Compound, Symmetry, Case, Method, Remark, Result
cubic Mo, Im-3m, "Cl_{Mo} center, 108-atom host supercell", DFT (r2SCAN), not checked against measurements, "site preference energy over interstitial Cl (positive when the interstitial is less stable, any replaced atom going to the bulk) 3.00 eV"
gaseous WF5(OEt), -, name: ethoxopentafluorotungsten, G0W0@ωB97X-D3(BJ)//ωB97X-D3(BJ), not checked against measurements, "electron binding energy of occupied level 13, numbered downward from the highest with degenerate levels taken together 17.6 eV; electron binding energy of occupied level 14, numbered downward from the highest with degenerate levels taken together 18.0 eV; electron binding energy of occupied level 15, numbered downward from the highest with degenerate levels taken together 18.4 eV; electron binding energy of occupied level 16, numbered downward from the highest with degenerate levels taken together 18.6 eV; electron binding energy of occupied level 17, numbered downward from the highest with degenerate levels taken together 21.9 eV; electron binding energy of occupied level 18, numbered downward from the highest with degenerate levels taken together 25.3 eV"
unpassivated Si(111)-2×2 surface with silicon adatoms, -, "neutral Pb atom on Si's site, 1.54 nm² supercell", r²SCAN+rVV10, -, "mean length of the Pb atom's bonds to the host (in an adatom's place) 2.85 Å; mean length of the Pb atom's bonds to the host (in the top atomic layer (a site that bears an adatom)) 2.72 Å; mean Pb–host bond length, layer 1, threefold site 2.70 Å; mean distance from Pb in the second atomic layer to its bonded host neighbours 2.65 Å; avg. Pb-host bond length (Pb in atomic layer 3) 2.62 Å; average bond length between a Pb atom in the sixth atomic layer and its host neighbors 2.58 Å"
(2×1)-reconstructed Ge(100) surface with each dimer atom capped by a single Br, -, "etch step (*Ge)2(*GeBr)GeBr + F2(g) → (*Ge)2GeBrF + *GeBrF (F2 breaking the Ge-Ge dimer bond), cell area 1.28 nm²", r²SCAN+rVV10, -, "product Ge–F bond length (shorter of the two newly formed bonds) 1.75 Å; r(Ge-F), longer new bond, product 1.83 Å"
α-Al2O3, R-3c, "La on Al's site next to a vacancy of O, charge +1, spin 1/2, about C1 symmetry, nucleus: Al with 5 O at 1.74 to 1.98 Å, 3.86 Å from the atom with the most spin", r²SCAN on HSE06 geometries, -, ²⁷Al C_Q 6.14 MHz; integrated spin magnetization in the atom's Voronoi volume 0.062 electrons
NiCl₂(10-14) + 1 NiCl₂ unit, -, "reaction Ni(NMe3)* + 2 Cl* → NiCl2(NMe3)(g) at the added Ni atom (originally bonded to 4 Cl), 1.44 nm² supercell", rev-vdW-DF2//r²SCAN+rVV10, not checked against measurements, desorption energy of the volatile etch product 1.70 eV
reaction Al(Me-amd)I2* → AlI₂* + Me-amd* on Al-terminated NiAl(100), -, "Me-amd: N,N'-dimethylacetamidinate", harmonic transition-state theory on rev-vdW-DF2, "this method missed its lab check on barriers; a bond is so stretched that an adsorbate may be little more than its pieces; the surface itself rearranges; only an estimate, as no saddle converged; further bonds break past the saddle", log10 of the forward rate coefficient in s⁻¹ at 200 °C 1.2; log10 of the forward rate coefficient in s⁻¹ at 300 °C 3.1; log10 of the forward rate coefficient in s⁻¹ at 400 °C 4.4
zinc blende InP, F-43m, "(Mg_{In}–Se_{P}) defect complex, charge 0, atom: Mg with 3 P at 2.49 Å and 1 Se at 2.63 Å, part of the defect", DFT (r2SCAN), -, ground-state q_Bader(Mg) 1.55 e
interstitial H near the interface of SiO2 on relaxed Si0.5Ge0.5(001), -, "8.6 Å into the Si₀.₅Ge₀.₅ from interface 1, 2 Si neighbours at charge +1, 1 Si at charge -1", DFT (r2SCAN), one site in one model; one charge is only metastable; the same calculation in HSE06 missed its lab check, "E(0/-1) − E_V, with E_V of Si₀.₅Ge₀.₅ -0.03 eV"
a-Ga-Zn-O (cation ratio Ga:Zn = 1:5), -, "Zn atom (with a share of the trapped electrons; neighbours O at 2.02, 2.02 and 2.07 Å; nearest metal Ga at 2.44 Å; 1.59 Å from the defect) at an O vacancy (charge 0; the missing O was bonded to 1 Ga and 3 Zn; nearest metals Ga at 1.5 Å, Zn at 1.6 Å, Zn at 2.7 Å, Zn at 2.8 Å and Zn at 3.1 Å)", LAK ΔSCF on r²SCAN geometries, not checked against measurements; a learned potential made the glass, zinc 2p core-level binding energy minus its mean value in the film without defects -0.44 eV
monoclinic HfO₂(001) film on an amorphous SiO₂ substrate, -, added Al atom (bonded to 5 O at 1.81 to 2.06 Å; 1.3 Å into the monoclinic HfO2 from the interface) at an O vacancy with 2 Al in place of 2 Hf beside it (charge 0; 1.3 Å into the monoclinic HfO2 from the interface) in a stack, HSE06 ΔSCF, atoms' shifts narrowly missed their lab check; one small model of the interface, "core-level Al 2p binding energy (from the valence band maximum of monoclinic HfO2, calibrated to one measured line) 72.31 eV"
inward migration of F at the IrSi(011) surface with Si termination, -, "axes b < a < c, the most weakly bound atom of an adsorbed layer of 5.1 F atoms/nm² (4 per cell), with the others left on the surface, from its most stable site on the surface to that up to 2.15 Å deep", RPBE on rescaled rev-vdW-DF2 geometries, not checked against measurements; a lower route may have been missed, overall classical barrier height (ZPE excluded) 5.56 eV